First-principles data

PET-OMat-S (machine-learned potential) run on Ag2AlPd2 in I4/mmm finished: compression modulus = 116 GPa
rVV10 run on Ge3S5Se5Sn2 in P3m1 finished: compression modulus = 36 GPa
optPBE-vdW run on Ni6SnSb in P-6m2 finished: compression modulus = 157 GPa
PBEsol run on RhSiY2 in Amm2 finished: compression modulus = 93 GPa
PBEsol run on InSnTi in Cmcm finished: compression modulus = 92 GPa
PET-OMAD-S (machine-learned potential) run on aluminium monoxycarbide (Al2CO) in I-42d finished: compression modulus = 158 GPa
r2SCAN run on FeB-type hafnium monosilicide in Pnma finished: compression modulus = 162 GPa
EAM (force field) run on TiTaWAl in F-43m finished: compression modulus = 154 GPa
PBEsol run on Na3S2Se2Ta in Fmm2 finished: compression modulus = 23 GPa
PET-OMat-S (machine-learned potential) run on CoNi2Pd in R3m finished: compression modulus = 188 GPa
HSE06 run on GeTi3 in Pm-3m finished: compression modulus = 135 GPa
PET-OMat-S (machine-learned potential) run on GaNi2Sc2 in Immm finished: compression modulus = 109 GPa
PBEsol run on Cd3MgS2Se2 in P3m1 finished: compression modulus = 55 GPa
PBEsol run on I2RbTl in R3m finished: compression modulus = 14 GPa
vdW-DF-cx run on Sr2ZnAs2 in P3m1 finished: compression modulus = 40 GPa
PBEsol run on Al4GaN3O3 in Pmm2 finished: compression modulus = 123 GPa
HSE06+D3(BJ) run on BiF8MgSb in Cm finished: compression modulus = 56 GPa
HSE12s run on CuGaMgPd in F-43m finished: compression modulus = 107 GPa
PBEsol run on Mg2LiGaS4 in I-42m finished: compression modulus = 51 GPa
PBEsol run on gallium orthoniobate (GaNbO4) in I-4m2 finished: compression modulus = 181 GPa
MACE-MPA-0+D3(BJ) (machine-learned potential) run on Y2ScAlN4 in Pmmm finished: compression modulus = 189 GPa
MACE-MPA-0 (machine-learned potential) run on InB3P4 in P-4m2 finished: compression modulus = 108 GPa
SevenNet-l3i5 (machine-learned potential) run on CdCo2Ge2 in P-3m1 finished: compression modulus = 122 GPa
MACE-MPA-0 (machine-learned potential) run on Fe2InTa in Fm-3m finished: compression modulus = 177 GPa
PET-MAD-S 1.6+D3(BJ) (machine-learned potential) run on Br4S3SeZn4 in P1 finished: compression modulus = 22 GPa
PET-OMAD-S (machine-learned potential) run on CuPd2Pt3 in P-3m1 finished: compression modulus = 227 GPa
HSE12s run on BaLaO in P4/nmm finished: compression modulus = 22 GPa
PBEsol run on Au6In3Nb2Ta in Cmmm finished: compression modulus = 143 GPa
PET-MAD-S 1.6+D3(BJ) (machine-learned potential) run on Br5Fr2Li3 in C2/m finished: compression modulus = 17 GPa
PBEsol run on Co8Cr in I4/mmm (remark: doubtful) finished: compression modulus = 229 GPa
PBEsol run on AlV5 in Cmmm finished: compression modulus = 179 GPa
PBEsol run on Ba2AlTaO6 in Fm-3m finished: compression modulus = 176 GPa